GaN, layered hexagonal, buckling suppressed by constraint, Er dopant on 8.33% of cation sites (unstressed, disorder represented by a single Ga44Er4N48 quasirandom cell) was studied in LDA (remark: not checked against measurements), where its energy relative to the wurtzite phase equals 408.3 meV per formula unit.